Calculated properties

1. Cd3Se2S (Cmc21), (010) surface, 7.4 Å film: MACE-MPA-0 (machine-learned potential) surface energy per unit area 0.2 J/m^2
2. CuPt-ordered InP0.5As0.5 (R3m, no. 160), (11-20) surface, 8.4 Å thick layer: revPBE (remark: doubtful: it includes the strain energy of another functional's geometry) surface energy per unit area 0.4 J/m^2
3. wurtzite InP (P63mc), (10-10) surface, 10.8 Å film: DFT-PBEsol surface energy per unit area 0.6 J/m^2 [lab value: InP (F-43m): surface energy = 0.86 J/m² ((110) face, fracture surface energy)]
4. ordered ZnSe0.2Te0.8 (I-4, no. 82), (100) surface, 14.2 Å thick layer: DFT-PBE (remark: doubtful: it includes the strain energy of another functional's geometry) surface energy per unit area 0.5 J/m^2
5. tetragonal ZrOS, (100) surface, 9.0 Å thick layer: DFT-PBE surface energy per unit area 0.7 J/m^2
6. PtNi2CuAl6 (P3m1, no. 156), (11-20) surface, 8.2 Å thick layer: DFT-PBEsol surface energy per unit area 1.6 J/m^2
7. tetragonal BaO2, (110) surface, 10.7 Å thick layer: PET-MAD-S 1.6+D3(BJ) (machine-learned potential) surface energy per unit area 0.6 J/m^2
8. NbWB2 (Amm2, no. 38), (010) surface, 8.0 Å thick layer: DFT (LDA) surface energy per unit area 4.4 J/m^2
9. Al4PAs2Sb (R3m, no. 160), (11-20) surface, 4.1 Å thick layer: revTPSS (remark: doubtful: it includes the strain energy of another functional's geometry) surface energy per unit area 0.6 J/m^2
10. HfZr2MoC4 (Cm, no. 8), (010) surface, 6.5 Å thick layer: DFT-PBE surface energy per unit area 2.8 J/m^2
11. Ga2CO (P3m1), (11-20) surface, 10.0 Å film: MACE-MPA-0 (machine-learned potential) surface energy per unit area 0.7 J/m^2
12. hcp Cu (P63/mmc), (10-11) surface, 3.9 Å film: DFT-PBE surface energy per unit area 1.4 J/m^2 [lab value: Cu (Fm-3m): mean surface energy = 1.75 J/m² (in ultra high vacuum or helium)]
13. face-centered cubic Ti, (110) surface, 5.7 Å thick layer: DFT-PBE (remark: doubtful: it includes the strain energy of another functional's geometry) surface energy per unit area 1.9 J/m^2 [lab value: Ti (P63/mmc): mean surface energy = 1.7 J/m²]
14. Au2CdHfSn2 (R3m, no. 160), (11-20) surface, 4.6 Å thick layer: PET-OMAD-S (machine-learned potential) surface energy per unit area 1.0 J/m^2
15. Si3CGe2 (P3m1), (11-20) surface, 9.1 Å film: DFT-PBE (remark: doubtful: it includes the strain energy of another functional's geometry) surface energy per unit area 0.4 J/m^2
16. PtNiSi2 (Pmc21), (010) surface, 5.8 Å film: r2SCAN+rVV10 surface energy per unit area 2.4 J/m^2